Computed values

rVV10 predicts that titanium-site gold (Au_Ti) in 1T-TiSe2 (P-3m1, No. 164) (sublattice concentration 1/9) has a ΔE_sub of 4.13 eV.
r2SCAN meta-GGA gives V substituting for Ta in TaW2Mo3 (P4/mmm) (1 in 4) a ΔE_sub of 0.28 eV.
GGA-PBEsol gives aluminum-site ruthenium (Ru_Al) in chalcopyrite CuAlSe2 (sublattice concentration 1/10) a ΔE_sub of 3.36 eV.
HSE06 hybrid DFT gives tellurium-site selenium (Se_Te) (site 1 of 3) in Cd6STe5 (C222, No. 21) (sublattice concentration 1/20) (remark: doubtful: it includes the strain energy of another functional's geometry) a ΔE_sub of -0.28 eV.
mBEEF gives Hg substituting for Zn in Cs4CdZnPb2 (C2/m) (1 in 4) (remark: doubtful: it includes the strain energy of another functional's geometry) a ΔE_sub of -0.56 eV.
SG4 predicts that bismuth-site tellurium (Te_Bi) in SrZnBiF (P4/nmm, No. 129) (sublattice concentration 1/8) (remark: doubtful) has a ΔE_sub of -0.59 eV.
MACE-MPA-0+D3(BJ) (machine-learned potential) gives Au substituting for Ge in MgGeP2 (I-42d) (1 in 8) a ΔE_sub of 1.24 eV.
r2SCAN+D3(BJ) predicts that Nb substituting for Ru in BaSrRu2O6 (I-42m) (1 in 6) has a ΔE_sub of -6.72 eV.